When monoclinic (P21/c) Hf0.5Zr0.5O2 with Ga on 3.12% and Sc on 3.12% of cation sites and compensating vacancies on 1.56% of O sites (stress-free, one quasi-random Hf15Zr15GaScO63 cell) is calculated with DFT-LDA (remark: not checked against measurements), the mean optical dielectric constant is 5.09.